Task: estimate the PBE result for tetragonal SnNi2Sc2 in P4/mbm (+1.5% uniaxial strain along [001]).
Answer: calculated band gap E_g 0.00 eV